DFT results

DD-r2SCANH with spin-orbit coupling run on LiYSe2 (space group R-3m) finished: energy by which the lowest direct gap exceeds the band gap with the DD-r2SCANH functional = 1.32 eV